First-principles data

## trigonal NaPrGeTeS2 in P3m1, no. 156, (01-11) slab
r²SCAN+rVV10 results
surface energy: 0.55 J/m2